Calculated properties

PBEsol run on Hf2Ta5C7 (R-3m), B substituting for C (site 4 of 4), 4.76% B finished: density of states N(E) averaged over approximately EF ± 0.4 eV = 0.279 states/eV per atom
TM run on Ti3TaAl4 (C2/m, No. 12) finished: density of states N(E) averaged over approximately EF ± 0.4 eV = 0.738 states/eV per atom